DFT results

crystal	symmetry	functional	ΔHf [eV/atom]
Ag₈Au	I4/mmm, no. 139	r2SCAN meta-GGA	-0.03
C₁₆H₈F₄I₂N₄	P-1, no. 2	r²SCAN+rVV10	-0.11
Ta₇Fe₆	R-3m, no. 166	r2SCAN meta-GGA	-0.09
Au₅CdAl₂	Immm, no. 71	r2SCAN meta-GGA	-0.29
Na₃CuTi₃S₈	R-3m, no. 166	r2SCAN meta-GGA	-1.33
KPuIrO₆	Imma, no. 74	r²SCAN+U	-1.83
Ca₈N₄Se	F-43m, no. 216	r2SCAN meta-GGA	-1.06
Rb₈As₂Se	Immm, no. 71	r²SCAN+rVV10	-0.64